First-principles data

Q: What does HSE06 on r2SCAN geometries give for a Ga atom (bonded to 5 O; to 4 O without the defect; 2.54 Å from the defect) at interstitial H (charge -1; as a hydroxyl; nearest metals Ga at 2.5 Å, In at 2.6 Å, In at 2.9 Å, Ga at 2.9 Å and In at 3.0 Å) in amorphous InGaZnO4 of low density (5.24 g/cm³) (remark: such values missed their lab check; a learned potential made the glass; metals trap two of the electrons, and in HSE06 such forms are almost never as stable as charge +1; includes a lasting rearrangement of the glass; the sign means little, as η is near 1)?
A: The ⁷¹Ga QCC (C_Q) is 20.6 MHz.